formula	case	theory	mean Born effective charge of Zr [e]	mean Born effective charge of O [e]	mean Born effective charge of N [e]	mean Born effective charge of H [e]
polar orthorhombic Pca21 phase of ZrO2 codoped with nitrogen on 1.56% and hydrogen on 1.56% of the anion sites	unstrained Zr32O62NH supercell	r²SCAN+rVV10	5.36	-2.70	-3.36	-0.98